Q: What does PBEsol+DMFT give for cubic TaRuCoAl (#216)?
A: The largest lasting moment of a d shell in the paramagnet is 0.537 μB, the largest instantaneous moment of a d shell is 1.472 μB and the mass enhancement of the quasiparticles is 1.713.

Task: estimate the LAK result for LaTeO (Cmce).
Answer: calculated band gap 0.0 eV

Q: What does DFT (r2SCAN) give for monoclinic TiSnO<sub>4</sub> (#13) (superlattice with 1/1 periodicity)?
A: The onset of strong absorption (10 per μm) is 3.616 eV, the reflectance at 589 nm is 17.01 %, the extinction coefficient at 589 nm is 0.000, the refractive index at 193 nm is 2.140 and the extinction coefficient at 193 nm is 0.969.

Task: estimate the DFT (r2SCAN) result for orthorhombic TiCo<sub>2</sub>CuAl<sub>2</sub> (#38).
Answer: density of states within about 0.4 eV of the Fermi level 0.522 states/eV per atom

Q: What does DFT (LDA) give for monoclinic Ni<sub>6</sub>CuAu (#13) (superlattice with 2/2 periodicity) (remark: doubtful: differences from other cells or methods may come from unequal k-meshes, smearings or other settings)?
A: The largest spin moment on one atom is 0.528 μB.

Task: estimate the TPSS result for Th2CuAgP2O2 (P-4m2).
Answer: reflectance at 589 nm 45.39 %, refractive index at 589 nm 4.455, extinction coefficient at 589 nm 1.696, refractive index at 193 nm 2.185 and extinction coefficient at 193 nm 1.775

Q: What does DFT-PBEsol give for hexagonal Hf<sub>6</sub>MnInBi (#174)?
A: The volume is 21 Å³/atom.

Q: What does DFT-PBEsol give for Sr2CdSi (Amm2)?
A: The reflectance at 589 nm is 42.08 %, the refractive index at 589 nm is 2.538, the extinction coefficient at 589 nm is 2.238, the refractive index at 193 nm is 0.914 and the extinction coefficient at 193 nm is 1.527.

Q: What does HISS give for SrCaGe2O6 (Pmma) (2 + 2 superlattice)?
A: The elastic Debye temperature is 747.2 K.

Q: What does DFT (r2SCAN) give for cubic monocalcium silicate perovskite (#221)?
A: The energy of formation is -3.1 eV/atom.
When CaSiO3 (wollastonite, P-1) is measured, the formation enthalpy is -1567.3 kJ/mol (298 K).

Q: What does DFT (r2SCAN) give for orthorhombic ScCuSi (#62)?
A: The energy of formation is -0.7 eV/atom.

Q: What does hybrid DFT (HSE06) give for monoclinic FePtCo<sub>2</sub>Pd<sub>8</sub> (#6)?
A: The net moment is 0.9 μB/atom.